{"compound": "c-BAs", "system": "Hf(i) migration, path: the lowest for long-range travel, charge +2", "method": "DFT (PBEsol)", "remark": "not checked against measurements", "lowest principal value of the saddle's elastic dipole less the ground state's orientation average (positive if it expands the crystal) [eV]": -19.6, "middle principal value of the saddle's elastic dipole less the ground state's orientation average (positive if it expands the crystal) [eV]": -0.8, "highest principal value of the saddle's elastic dipole less the ground state's orientation average (positive if it expands the crystal) [eV]": 28.3}
{"compound": "fcc Ag", "system": "diffusion of the Zn(Ag)-V(Ag) complex, path: the lowest for long-range travel", "method": "r2SCAN meta-GGA", "remark": "a rival form or path lies close; the same calculation in PBEsol missed its lab check", "lowest principal value of the saddle's elastic dipole less the ground state's orientation average (positive if it expands the crystal) [eV]": -0.2, "middle principal value of the saddle's elastic dipole less the ground state's orientation average (positive if it expands the crystal) [eV]": 0.3, "highest principal value of the saddle's elastic dipole less the ground state's orientation average (positive if it expands the crystal) [eV]": 4.5}
{"compound": "cubic Sc2O3", "space_group": "Ia-3", "system": "diffusion of the La(Sc)-V(Sc) complex, path: the lowest for long-range travel, charge -3", "method": "DFT (PBEsol)", "remark": "a rival form or path lies close; not checked against measurements", "lowest principal value of the saddle's elastic dipole less the ground state's orientation average (positive if it expands the crystal) [eV]": -8.2, "middle principal value of the saddle's elastic dipole less the ground state's orientation average (positive if it expands the crystal) [eV]": -7.2, "highest principal value of the saddle's elastic dipole less the ground state's orientation average (positive if it expands the crystal) [eV]": 2.8}
{"compound": "α-Al2O3", "system": "Co(i) migration, path: the lowest for long-range travel along one line, charge +3", "method": "r2SCAN meta-GGA", "remark": "a change of spin could lower the barrier; the supercell may bias an open shell's anisotropy; a doubtful electronic state; not checked against measurements", "lowest principal value of the saddle's elastic dipole less the ground state's orientation average (positive if it expands the crystal) [eV]": 7.0, "middle principal value of the saddle's elastic dipole less the ground state's orientation average (positive if it expands the crystal) [eV]": 9.5, "highest principal value of the saddle's elastic dipole less the ground state's orientation average (positive if it expands the crystal) [eV]": 10.9}
{"compound": "zircon (ZrSiO4)", "system": "Au(i) migration, path: the lowest for long-range travel along one line, charge -1", "method": "DFT (PBEsol)", "remark": "a rival form or path lies close; not checked against measurements", "lowest principal value of the saddle's elastic dipole less the ground state's orientation average (positive if it expands the crystal) [eV]": -2.6, "middle principal value of the saddle's elastic dipole less the ground state's orientation average (positive if it expands the crystal) [eV]": 0.4, "highest principal value of the saddle's elastic dipole less the ground state's orientation average (positive if it expands the crystal) [eV]": 3.6}
{"compound": "zinc-blende InP", "space_group": "F-43m", "system": "Sn(i) migration, path: the lowest for long-range travel, charge 0", "method": "HSE06 hybrid DFT", "remark": "a rival form or path lies close; the same calculation in r2SCAN missed its lab check", "lowest principal value of the saddle's elastic dipole less the ground state's orientation average (positive if it expands the crystal) [eV]": -2.0, "middle principal value of the saddle's elastic dipole less the ground state's orientation average (positive if it expands the crystal) [eV]": -1.0, "highest principal value of the saddle's elastic dipole less the ground state's orientation average (positive if it expands the crystal) [eV]": 2.8}
{"compound": "monoclinic ZrO2", "system": "Co(i) migration, path: the lowest for long-range travel within one plane, charge +3", "method": "r2SCAN meta-GGA", "remark": "a change of spin could lower the barrier; a rival form or path lies close; the supercell may bias an open shell's anisotropy; not checked against measurements", "lowest principal value of the saddle's elastic dipole less the ground state's orientation average (positive if it expands the crystal) [eV]": 6.8, "middle principal value of the saddle's elastic dipole less the ground state's orientation average (positive if it expands the crystal) [eV]": 15.7, "highest principal value of the saddle's elastic dipole less the ground state's orientation average (positive if it expands the crystal) [eV]": 28.8}
{"compound": "zinc-blende ZnS", "system": "diffusion of the Ga(Zn)-V(Zn) complex, path: the lowest for long-range travel, charge -1", "method": "DFT (PBEsol)", "remark": "not checked against measurements", "lowest principal value of the saddle's elastic dipole less the ground state's orientation average (positive if it expands the crystal) [eV]": -5.5, "middle principal value of the saddle's elastic dipole less the ground state's orientation average (positive if it expands the crystal) [eV]": -2.5, "highest principal value of the saddle's elastic dipole less the ground state's orientation average (positive if it expands the crystal) [eV]": 2.5}
{"compound": "anatase TiO2", "space_group": "I41/amd", "system": "Cr(i) migration, path: the lowest for long-range travel, charge +3", "method": "DFT (PBEsol)", "remark": "a rival form or path lies close; the supercell may bias an open shell's anisotropy; not checked against measurements", "lowest principal value of the saddle's elastic dipole less the ground state's orientation average (positive if it expands the crystal) [eV]": -8.1, "middle principal value of the saddle's elastic dipole less the ground state's orientation average (positive if it expands the crystal) [eV]": -1.7, "highest principal value of the saddle's elastic dipole less the ground state's orientation average (positive if it expands the crystal) [eV]": 4.9}
{"compound": "wurtzite BeO", "system": "Ca(i) migration, path: the lowest for long-range travel within one plane, charge +2", "method": "DFT (PBEsol)", "remark": "depends on the cell's size; not checked against measurements", "lowest principal value of the saddle's elastic dipole less the ground state's orientation average (positive if it expands the crystal) [eV]": -8.6, "middle principal value of the saddle's elastic dipole less the ground state's orientation average (positive if it expands the crystal) [eV]": -6.6, "highest principal value of the saddle's elastic dipole less the ground state's orientation average (positive if it expands the crystal) [eV]": 15.3}
{"compound": "c-BN", "system": "Al(i) migration, path: the lowest for long-range travel, charge +3", "method": "DFT (PBEsol)", "remark": "not checked against measurements", "lowest principal value of the saddle's elastic dipole less the ground state's orientation average (positive if it expands the crystal) [eV]": -19.6, "middle principal value of the saddle's elastic dipole less the ground state's orientation average (positive if it expands the crystal) [eV]": 14.9, "highest principal value of the saddle's elastic dipole less the ground state's orientation average (positive if it expands the crystal) [eV]": 14.9}
{"compound": "rhombohedral AlLaO3", "system": "Ge(i) migration, path: the lowest for long-range travel along one line, charge +4", "method": "DFT (PBEsol)", "remark": "rough, as the host's stress is far from linear; a rival form or path lies close; not checked against measurements", "lowest principal value of the saddle's elastic dipole less the ground state's orientation average (positive if it expands the crystal) [eV]": -4.2, "middle principal value of the saddle's elastic dipole less the ground state's orientation average (positive if it expands the crystal) [eV]": -0.5, "highest principal value of the saddle's elastic dipole less the ground state's orientation average (positive if it expands the crystal) [eV]": 19.0}
{"compound": "cubic Y2O3", "system": "diffusion of the Ga(Y)-V(Y) complex, path: the lowest for long-range travel, charge -3", "method": "r2SCAN meta-GGA", "remark": "a rival form or path lies close; not checked against measurements", "lowest principal value of the saddle's elastic dipole less the ground state's orientation average (positive if it expands the crystal) [eV]": -4.0, "middle principal value of the saddle's elastic dipole less the ground state's orientation average (positive if it expands the crystal) [eV]": 12.6, "highest principal value of the saddle's elastic dipole less the ground state's orientation average (positive if it expands the crystal) [eV]": 15.6}
{"compound": "cubic zinc telluride ZnTe", "space_group": "F-43m", "system": "O(i) migration, path: the lowest for long-range travel, charge 0", "method": "r2SCAN meta-GGA", "remark": "not checked against measurements", "lowest principal value of the saddle's elastic dipole less the ground state's orientation average (positive if it expands the crystal) [eV]": -1.5, "middle principal value of the saddle's elastic dipole less the ground state's orientation average (positive if it expands the crystal) [eV]": -0.7, "highest principal value of the saddle's elastic dipole less the ground state's orientation average (positive if it expands the crystal) [eV]": 1.3}
{"compound": "sinoite (Si2N2O)", "system": "interstitial vanadium diffusion, path: the lowest for long-range travel along one line, charge +2", "method": "HSE06 hybrid DFT", "remark": "a rival form or path lies close; the supercell may bias an open shell's anisotropy; not checked against measurements", "lowest principal value of the saddle's elastic dipole less the ground state's orientation average (positive if it expands the crystal) [eV]": 2.0, "middle principal value of the saddle's elastic dipole less the ground state's orientation average (positive if it expands the crystal) [eV]": 4.2, "highest principal value of the saddle's elastic dipole less the ground state's orientation average (positive if it expands the crystal) [eV]": 10.8}
{"compound": "WC-type TaN", "system": "diffusion of the Pd(Ta)-V(Ta) complex, path: the lowest for long-range travel within one plane", "method": "DFT (PBEsol)", "remark": "a rival form or path lies close; not checked against measurements", "lowest principal value of the saddle's elastic dipole less the ground state's orientation average (positive if it expands the crystal) [eV]": 1.3, "middle principal value of the saddle's elastic dipole less the ground state's orientation average (positive if it expands the crystal) [eV]": 3.0, "highest principal value of the saddle's elastic dipole less the ground state's orientation average (positive if it expands the crystal) [eV]": 15.2}